Calculated properties

| crystal | functional | result |
|---|---|---|
| HO-Si(NH)-O-Si-NH$_2$ dimer configuration | Quantum ESPRESSO (PBE, equivalent core) | N 1s chemical shift 0.14 eV; Si 2p chemical shift for the right-hand atom 1.63 eV |
| NC–Si–O–Si–CN dimer under −1% strain | VASP (PBE, half hole) | N 1s chemical shift -1.17 eV; Si 2p CLS (left atom) 1.32 eV; Si 2p chemical shift for the right-hand atom 1.32 eV |
| surface with NC–Si(CH$_2$)–O–Si–H dimers at a strain of +1.5% | VASP (PBE, half hole) | N 1s chemical shift -0.89 eV; Si 2p CLS (left atom) 1.34 eV |
| NC–Si–O–Si–SH dimer under +2% strain | VASP (PBE, half hole) | N 1s chemical shift -1.08 eV; Si 2p CLS (left atom) 1.42 eV |
| H2N–Si–Si–F dimers at +1.5% strain | VASP (PBE, half hole) | N 1s chemical shift -0.30 eV; Si 2p chemical shift for the right-hand atom 1.05 eV |
| strained H$_3$C-Si(NH)-O-Si(O)-OCH$_3$ dimer (ε = +2%) | VASP (PBE, initial state) | N 1s chemical shift -0.87 eV; Si 2p chemical shift for the right-hand atom 0.86 eV |
| H$_2$P–Si(μ-NH)Si–OCH$_3$ dimer structure strained by +1.5% | VASP (PBE, half hole) | N 1s chemical shift -1.07 eV |
| H$_3$CO-Si(NH)-O-Si-NH$_2$ dimer configuration | VASP (PBE, initial state) | N 1s chemical shift -0.19 eV; Si 2p chemical shift for the right-hand atom 0.74 eV |
| HO–Si–O–Si–CN dimer under +1% strain | Quantum ESPRESSO (PBE, equivalent core) | N 1s chemical shift -1.33 eV; Si 2p CLS (left atom) 1.62 eV |
| HO–Si(O)–NH–Si–NH$_2$ dimer under −1% strain | Quantum ESPRESSO (PBE, equivalent core) | N 1s chemical shift -0.03 eV; Si 2p CLS (left atom) 2.15 eV |
| surface with NC–Si(NH)–O–Si–H dimers at a strain of +0.5% | VASP (PBE, initial state) | N 1s chemical shift -0.40 eV; Si 2p CLS (left atom) 0.69 eV |
| H2N–Si(NH)–CH2–Si–OH dimers at +0.5% strain | r2SCAN ΔSCF with a full core hole | N 1s chemical shift 0.68 eV; Si 2p chemical shift for the right-hand atom 1.05 eV |
| dimerized HS-Si(O)-O-Si-CN surface subjected to +0.5% strain | VASP (PBE, initial state) | N 1s chemical shift -0.15 eV; Si 2p CLS (left atom) 0.70 eV |